We ran HSE06//r2SCAN+rVV10 on initially bare Si0.5Ge0.5(100), with buckled dimers (p(2×2)), after adsorbing 1.6 HF per nm² (1.23 nm² cell) (remark: one random arrangement of the alloy; r2SCAN+rVV10 missed its lab check on level shifts) and found that its valence band maximum of the slab's upper half relative to vacuum is -5.70 eV and its LUMO energy of the top half of the slab with respect to the vacuum level is -4.80 eV.